First-principles data

Na₆WO₆ (sodium tungsten oxide) [R-3] by HSE06 hybrid DFT → calculated electronic band gap 4.5 eV
La2CoN2 [I4/mmm], (110) surface by r2SCAN meta-GGA → electron work function 2.2 eV
Pd₇B₃ (palladium boride) [P6₃mc] by r2SCAN meta-GGA → net magnetization 0.0 Bohr magnetons per atom
FeMoO₃ (iron molybdenum oxide) [C2/m] by r2SCAN+U → shear modulus G 51 GPa, modulus of elasticity 137 GPa
SrAu₄S₃ (strontium gold sulfide) [P2₁/m] by r2SCAN meta-GGA → V/N 24 A^3/atom
Ir₂Si₃Te₃ [R-3], light: 450, lifetime: 1, gap: HSE06, bands: semilocal by HSE06, with r2SCAN's spin-orbit correction → calculated band gap Eg in the photovoltaic cell 1.48 eV
Pb2S [Pmma] by r2SCAN+rVV10 → calculated electronic band gap 0.0 eV
Y₂Cu₃As₄ (yttrium copper arsenide) [P4/nmm] by r2SCAN+rVV10 → V/N 18 A^3/atom
V-Sn compound V₂Sn [I4/mmm] by r2SCAN meta-GGA → max. atomic moment 1.73 μ_B, μ_0M_s 0.00 T, energy advantage of parallel spin alignment over the best alternative arrangement -124 meV per magnetic atom
Na₂MnN₂ (sodium manganese nitride) [Ibam] by DFT (PBEsol) → calculated electronic band gap 0.0 eV
YRuVO₆ (yttrium ruthenium vanadium oxide) [P-1] by r2SCAN meta-GGA → V/N 11 A^3/atom
Mn2Pd2B [Cmmm] by r2SCAN meta-GGA → max. atomic moment 4.40 μ_B, μ_0M_s 0.00 T, spin polarization ratio at the Fermi energy (absolute value) 0.00 %, energy advantage of parallel spin alignment over the best alternative arrangement -147.3 meV per magnetic atom
P2O5 [Fdd2] by G0W0 from r2SCAN → smallest direct energy gap from single-shot GW with r²SCAN orbitals and eigenvalues 9.82 eV, r2SCAN-based G0W0 direct–fundamental gap difference 0.00 eV
GeSi₂P₄ [P-3m1] by r2SCAN+rVV10 → formation energy per atom 0.0 eV atom⁻¹
Fe₂B₃ (iron boride) [Cmcm] by r2SCAN meta-GGA → formation energy per atom -0.1 eV atom⁻¹
TiMnFe4 [F-43m] by r2SCAN meta-GGA → shear modulus G 86 GPa, modulus of elasticity 218 GPa
Ge₅OSe₄ [P2₁/c] by r2SCAN meta-GGA → formation energy per atom -0.4 eV atom⁻¹
Sb₂SiTe₅ [P-1], spin-restricted by r2SCAN+rVV10 → theoretical density 5.77 g/cm3, cohesion energy 2.97 eV atom⁻¹, N(EF) 0.061 per eV per atom
V-Cu-Ga compound V₄CuGa₃ [P-4m2] by r2SCAN meta-GGA → shear modulus G 73 GPa, modulus of elasticity 184 GPa
Fe₅B₃ (iron boride) [I4/mcm] by r2SCAN meta-GGA → shear modulus G 150 GPa, modulus of elasticity 369 GPa
Al₄Si₃C₆ [P6₃mc], spin-restricted by r2SCAN meta-GGA → formation energy per atom -0.2 eV atom⁻¹
Fe-Co-Be-Al compound Fe₄CoBe₂₀Al₅ [I-4] by r2SCAN meta-GGA → shear modulus G 154.1 GPa, modulus of elasticity 339 GPa
SrCaLu₂O₅ (strontium calcium lutetium oxide) [Cmcm] by r2SCAN meta-GGA → net magnetization 0.0 Bohr magnetons per atom
Pd8Si [Pmmn] by r2SCAN meta-GGA → net magnetization 0.0 Bohr magnetons per atom